Formula, System, Method, Net spin on all the Be atoms [electrons], Net spin on all the C atoms [electrons]
cubic diamond (carbon), "complex of a substitutional Be dopant and a substitutional Be dopant, charge state +1, total spin 1/2, point group approx. Cs", PBEsol on HSE06 geometries, 0.09, 0.91